According to r²SCAN, Hf6BiN2 (space group C222_1, #20) has a net moment of 0.00 μB/atom.
According to r2SCAN+rVV10, MgCrO4 (space group C2/m, #12) has a net moment of 0.00 μB/atom.
At the r²SCAN level, CsSc3Th2Se6 (space group P-3m1, #164) shows a net moment of 0.00 μB/atom.
According to rev-vdW-DF2, InGa5O8F2 (space group C2/m) has a net moment of 0.00 μB/atom.
At the r²SCAN level, CaHf2N3 (space group Immm, #71) shows a net moment of 0.00 μB/atom.
At the r²SCAN level, Na10TaGaP6 (space group P21) shows a net moment of 0.00 μB/atom.
According to r²SCAN, Ni20InSn2B6 (space group Fm-3m, #225) has a net moment of 0.00 μB/atom.
At the r²SCAN level, Li2Y3Au3 (space group P6_3/mcm, #193) shows a net moment of 0.00 μB/atom.